| formula | case | functional | remark | local spin population from Voronoi analysis [electrons] |
|---|---|---|---|---|
| diamond cubic silicon | complex formed by N at an interstitial site and a Sb substitutional, charge +1, spin 1/2, about Cs symmetry, nucleus: Si with 4 Si at 2.33 to 2.36 Å, 3.72 Å from the atom with the most spin, mean of 2 alike | PBEsol on HSE06 geometries | sensitive to the k-mesh | 0.029 |